Task: estimate the HISS result for a pair made of hydrogen at an interstitial site and nitrogen at an interstitial site in monoclinic hafnium oxide (No. 14) (spin-polarized, total moment 0 μB at charge state +2 and 1 μB at charge state +1, not the lowest-energy structure but a metastable one at charge state +1) (remark: one charge is never the lowest (negative U)).
Answer: offset ΔQ of the potential energy curve minima for charge states +2 and +1 2.67 amu^½ Å and maximum atomic displacement between charge states +2 and +1 0.18 angstrom

Task: estimate the r²SCAN result for Al on Si's site in alpha-quartz SiO2 (P3221) (net spin 2 μB at charge +1 and 1 μB at charge 0) (remark: one charge would lose its carrier to a band; depends on the cell's size).
Answer: offset ΔQ of the potential energy curve minima for charge states +1 and 0 0.94 amu^½ Å and maximum atomic displacement between charge states +1 and 0 0.08 angstrom

Task: estimate the HSE result for an undercoordinated Si atom with three O neighbours near the interface in model 4 of SiO₂ on Si(001) (3.8 Å into the a-SiO₂ from interface 1) (remark: one site in one model; one charge is only metastable; this method missed its lab check; includes rebonding).
Answer: total mass-weighted displacement, +1/0 6.2 amu^½ Å

Task: estimate the HISS result for silicon-site tantalum in 4H-silicon carbide (No. 186) (at the k site of Si, total magnetic moment 0 μ_B for q = +1 and 1 μ_B for q = 0).
Answer: offset ΔQ of the potential energy curve minima for charge states +1 and 0 1.50 amu^½ Å and maximum atomic displacement between charge states +1 and 0 0.10 angstrom

Q: What does HSE give for an N vacancy near the Si₃N₄/polar-Al₀.₂₅Ga₀.₇₅N interfaces (1.2 Å into the amorphous Si3N4 from interface 1, the metal face, (0001), of Al0.25Ga0.75N against Si3N4, at a site bonded to 1 Ga + 2 Si) (remark: one site in one model; this method missed its lab check; includes rebonding)?
A: The total mass-weighted displacement, +3/+1 is 9.1 amu^½ Å.

Task: estimate the r²SCAN result for silicon-site niobium in zinc-blende Si₀.₅Ge₀.₅ (ordered-alloy cell, N↑ − N↓ equivalent to 1 μB with defect charge 0 and 2 μB with defect charge -1).
Answer: offset ΔQ of the potential energy curve minima for charge states 0 and -1 0.79 amu^½ Å and maximum atomic displacement between charge states 0 and -1 0.02 angstrom

Q: What does HSE give for oxygen-site tellurium in monoclinic zirconia (O site, CN = 4 (Zr), d_avg = 2.21 Å, M = 0 μB (q = +6), 1 μB (q = +5)) (remark: it has rearranged away from the named sites; one charge is never the lowest (negative U); an unsure charge correction)?
A: The offset ΔQ of the potential energy curve minima for charge states +6 and +5 is 5.90 amu^½ Å and the maximum atomic displacement between charge states +6 and +5 is 1.04 angstrom.

Q: What does DD-r2SCAN give for C on Si's site next to Zn on Si's site in diamond cubic Si (Fd-3m) (net spin 2 μB at charge 0 and 1 μB at charge -1) (remark: the spin is unsure)?
A: The offset ΔQ of the potential energy curve minima for charge states 0 and -1 is 1.40 amu^½ Å and the maximum atomic displacement between charge states 0 and -1 is 0.09 angstrom.